Simulation summary

crystal, symmetry, functional, computed minimum direct band gap [eV]
Zn2BaO3, "Cmc21, no. 36", HSE06, 3.53